First-principles data

densified amorphous SiO2, reaction Si-O + H2 → Si-H + H-O of one molecule with one Si-O bond, at one 1.62 Å bond picked as typical, with the attacked Si bonded to 4 O, and the leaving O to 2 Si at an angle of 137° to the bond, in the product
functional: r2SCAN+rVV10
remark: the glass is a bond-switching model
distance from the attacked Si to the leaving O: 2.94 Å
distance from the attacked Si to the molecule's attacking H: 1.44 Å
distance from the molecule's attacking H to the transferred H: 1.99 Å
distance from the leaving O to the transferred H: 0.96 Å

amorphous Al2SiO5, reaction Si-O + HCl → Si-Cl + H-O of one molecule with one Si-O bond, at one 1.57 Å bond picked for a low transition state, with the attacked Si bonded to 4 O, and the leaving O to 1 Si and 1 Al at an angle of 134° to the bond, with the molecule beside it, before it reacts
functional: r2SCAN+rVV10
remark: a learned potential made the glass; other bonds change too
distance from the attacked Si to the leaving O: 1.60 Å
distance from the attacked Si to the molecule's Cl: 3.52 Å
distance from the molecule's Cl to the transferred H: 1.35 Å
distance from the leaving O to the transferred H: 1.48 Å